When Cu2TiY (space group P4/mmm) (in the YTiRu2 lattice) is calculated with HSE12s, the calculated energy band gap is 0.00 eV.

We ran DFT (LDA) on ReS3SeV (space group P3m1) and found that its calculated energy band gap is 0.00 eV.

When O5Ta2 (space group Cmmm) (external pressure of 4.5 GPa) is calculated with B3PW91, the calculated energy band gap is 3.91 eV. As measured, O5Ta2 (phase not stated) at ambient pressure has a band gap of 4.0 eV (approximate).

We ran DFT-HSE06 on Ga5N4P (space group Imm2) and found that its calculated energy band gap is 0.63 eV.